Computed values

Calculations on a (11-20)-oriented surface of CrTiSiN (space group #160) (8.7-Å-thick slab) with r²SCAN+rVV10 (remark: doubtful: it includes the strain energy of another functional's geometry) yield a surface formation energy of 1.95 J m-2.
Calculations on a (1 1 0)-oriented surface of Y8FeGa2 (space group #12) (4.8-Å-thick slab) with HSEsol (remark: doubtful: it includes the strain energy of another functional's geometry) yield a surface formation energy of 0.96 J m-2.
Calculations on a (0 0 1)-oriented surface of SrIr4In6 (space group #121) (15.0-Å-thick slab) with optB88-vdW (remark: doubtful: it includes the strain energy of another functional's geometry) yield a surface formation energy of 1.43 J m-2.
Calculations on a (0 1 0)-oriented surface of PbN3Br (space group #62) (8.4-Å-thick slab) with r²SCAN+rVV10 yield a surface formation energy of 0.28 J m-2.
With PBEsol, we obtain for a (11-20)-oriented surface of BaAgBi (space group #187) (4.9-Å-thick slab) a surface formation energy of 0.65 J m-2.
With HSE12s, we obtain for a (1 0 0)-oriented surface of FeRhNi2 (space group #139) (3.6-Å-thick slab) (remark: doubtful: it includes the strain energy of another functional's geometry) a surface formation energy of 1.58 J m-2.
Calculations on a (1 1 0)-oriented surface of Pb2CdSeTe2 (space group #12) (8.3-Å-thick slab) with LDA (remark: doubtful: it includes the strain energy of another functional's geometry) yield a surface formation energy of 0.38 J m-2.
Calculations on a (0 1 0)-oriented surface of BaSrGe2 (space group #26) (18.8-Å-thick slab) with r²SCAN yield a surface formation energy of 0.72 J m-2.